Relaxed structures from a DFT study of a kink in the A step (close-packed, with a square microfacet) on the (111) surface of Pt (Fm-3m); unreconstructed, from the vicinal (9 7 13) surface with kinks 6.9 Å apart and terraces 9.3 Å wide

They can include metastable forms, forms that only their symmetry keeps from distorting, and reference structures, such as a clean host or a free molecule. Many lattices were held, and may come from another functional.

A slab (77 Pt atoms), relaxed in PBEsol:
77
Lattice="7.3271 0 0 1.5701 9.0498 0 0 0 29.2" pbc="T T F"
Pt 3.128 3.112 6.214
Pt 7.913 3.915 6.411
Pt 5.298 4.721 6.568
Pt 2.668 5.638 6.728
Pt 7.345 6.455 6.936
Pt 4.747 7.326 7.108
Pt 2.145 8.175 7.307
Pt 6.86 9 7.508
Pt 2.657 0.859 7.625
Pt 7.38 1.7 7.852
Pt 4.821 2.519 8.154
Pt 2.124 3.424 8.605
Pt 6.808 4.314 8.803
Pt 4.192 5.209 9.006
Pt 1.582 6.104 9.206
Pt 6.285 6.981 9.417
Pt 3.675 7.876 9.596
Pt 8.378 8.745 9.801
Pt 4.183 0.561 10.014
Pt 1.565 1.393 10.286
Pt 6.285 2.267 10.504
Pt 3.694 3.143 10.771
Pt 1.067 4.026 11.004
Pt 5.769 4.921 11.227
Pt 3.146 5.804 11.444
Pt 7.853 6.693 11.654
Pt 5.228 7.582 11.865
Pt 2.607 8.449 12.09
Pt 5.749 0.28 12.317
Pt 3.137 1.148 12.563
Pt 0.518 2.02 12.804
Pt 5.234 2.901 13.028
Pt 2.618 3.773 13.262
Pt 7.333 4.655 13.466
Pt 4.714 5.538 13.686
Pt 2.095 6.42 13.906
Pt 6.803 7.303 14.125
Pt 4.187 8.173 14.364
Pt 0 0 14.6
Pt 4.71 0.877 14.836
Pt 2.094 1.747 15.075
Pt 6.802 2.63 15.294
Pt 4.183 3.511 15.514
Pt 1.564 4.395 15.734
Pt 6.279 5.277 15.938
Pt 3.664 6.149 16.172
Pt 8.38 7.029 16.396
Pt 5.76 7.902 16.637
Pt 3.148 8.77 16.883
Pt 6.29 0.601 17.11
Pt 3.669 1.468 17.335
Pt 1.044 2.357 17.546
Pt 5.751 3.246 17.756
Pt 3.129 4.129 17.973
Pt 7.83 5.024 18.196
Pt 5.204 5.907 18.429
Pt 2.613 6.783 18.696
Pt 7.332 7.657 18.914
Pt 4.714 8.489 19.186
Pt 0.519 0.305 19.399
Pt 5.222 1.174 19.604
Pt 2.612 2.069 19.783
Pt 7.315 2.945 19.994
Pt 4.705 3.841 20.194
Pt 2.09 4.736 20.397
Pt 6.773 5.626 20.595
Pt 4.076 6.531 21.046
Pt 1.517 7.35 21.348
Pt 6.24 8.19 21.575
Pt 2.037 0.05 21.692
Pt 6.752 0.875 21.893
Pt 4.15 1.724 22.092
Pt 1.553 2.595 22.264
Pt 6.229 3.412 22.472
Pt 3.599 4.329 22.632
Pt 0.984 5.134 22.789
Pt 5.769 5.938 22.986

A slab (53 Pt atoms), relaxed in PBEsol:
53
Lattice="7.3271 0 0 1.5701 9.0498 0 0 0 23.8" pbc="T T F"
Pt 6.772 4.586 6.228
Pt 4.231 5.391 6.425
Pt 1.618 6.198 6.594
Pt 6.319 7.109 6.766
Pt 3.667 7.924 6.98
Pt 8.4 8.796 7.151
Pt 4.231 0.596 7.345
Pt 1.623 1.421 7.536
Pt 6.321 2.332 7.637
Pt 3.721 3.173 7.852
Pt 1.164 3.992 8.147
Pt 5.789 4.908 8.616
Pt 3.146 5.799 8.825
Pt 7.866 6.687 9.045
Pt 5.254 7.585 9.254
Pt 2.628 8.458 9.469
Pt 5.769 0.302 9.641
Pt 3.139 1.174 9.832
Pt 0.509 2.043 10.027
Pt 5.217 2.886 10.288
Pt 2.62 3.757 10.493
Pt 7.368 4.628 10.77
Pt 4.745 5.514 11.018
Pt 2.115 6.401 11.265
Pt 6.826 7.279 11.497
Pt 4.203 8.167 11.706
Pt 0 0 11.9
Pt 4.694 0.883 12.094
Pt 2.071 1.771 12.303
Pt 6.782 2.649 12.535
Pt 4.152 3.536 12.782
Pt 1.529 4.422 13.03
Pt 6.277 5.293 13.307
Pt 3.68 6.164 13.512
Pt 8.388 7.007 13.773
Pt 5.758 7.876 13.968
Pt 3.128 8.748 14.159
Pt 6.27 0.592 14.331
Pt 3.643 1.465 14.546
Pt 1.032 2.363 14.755
Pt 5.751 3.251 14.975
Pt 3.109 4.142 15.184
Pt 7.733 5.057 15.653
Pt 5.176 5.877 15.948
Pt 2.576 6.717 16.163
Pt 7.274 7.629 16.264
Pt 4.666 8.454 16.455
Pt 0.497 0.253 16.649
Pt 5.23 1.126 16.82
Pt 2.579 1.941 17.034
Pt 7.279 2.852 17.206
Pt 4.666 3.659 17.375
Pt 2.125 4.464 17.572
